{"compound": "Na2FeH4", "space_group": "I4/mmm", "method": "DFT (PBEsol)", "ΔHf [eV/atom]": -0.12}